Ga2SiTe (space group #122) by r2SCAN => volume 25.8 Å³ per atom
SrBiSe2F (space group P21/m) by r2SCAN+rVV10 => volume 25.0 Å³ per atom